{"formula": "wurtzite BeTe", "case": "-2.4% (0001) biaxial strain", "xc": "GGA-PBE", "calculated band-gap energy [eV]": 2.03, "lab value": "unstrained BeTe (F-43m): band gap = 2.8 eV"}